First-principles data

(101) Sc3Ir2Ni surface (P4/mmm), film 12.0 angstroms in thickness by LDA (VWN) → density of states within about 0.2 eV of the Fermi energy 0.478 states/eV per atom
V, (111) slab, roughly 8 Å in thickness, outermost V sites occupied by W by DFT-PBEsol → density of states within about 0.2 eV of the Fermi energy 1.070 states/eV per atom
BaCuSe2 (P4/nmm) by r²SCAN+SOC → density of states within about 0.2 eV of the Fermi energy 0.336 states/eV per atom
(110) MgNb2Rh3 surface (P4/mmm), film 8.2 angstroms in thickness by optB88-vdW → density of states within about 0.2 eV of the Fermi energy 0.844 states/eV per atom
ordered PtSe1.5Te0.5 (P21/m), freestanding sheet, 2L by r²SCAN+D3(BJ) → density of states within about 0.2 eV of the Fermi energy 0.213 states/eV per atom
(100) FePdNi surface (I4mm), film 6.5 angstroms in thickness by DFT (LDA) → density of states within about 0.2 eV of the Fermi energy 1.028 states/eV per atom, spin polarisation near the Fermi level -66.52 %, largest local magnetic moment (spin contribution) 2.916 μ_B
HfVGa, (100) slab, about 9 Å thick, orientation given in the ordered crystal's axes, with indium in place of the outermost gallium by HSE12s → density of states within about 0.2 eV of the Fermi energy 0.686 states/eV per atom
(11-20) MgLa3Al2 surface (P-3m1), film 8.0 angstroms in thickness by SOGGA → density of states within about 0.2 eV of the Fermi energy 1.078 states/eV per atom
(11-20) PdNi6 surface (R-3m), film 3.8 angstroms in thickness by DFT (LDA) → density of states within about 0.2 eV of the Fermi energy 1.945 states/eV per atom, spin polarisation near the Fermi level -79.91 %, largest local magnetic moment (spin contribution) 0.863 μ_B
(110) Ir3Rh2 surface (I4/mmm), film 3.8 angstroms in thickness by vdW-DF → density of states within about 0.2 eV of the Fermi energy 1.966 states/eV per atom
(100) BaAu2InBi surface (I-4m2), film 4.7 angstroms in thickness by HISS+SOC (remark: doubtful) → density of states within about 0.2 eV of the Fermi energy 0.544 states/eV per atom
TaSn2 (P6222), (11-20) surface, 6.2 Å film by DFT-PBEsol → density of states within about 0.2 eV of the Fermi energy 1.004 states/eV per atom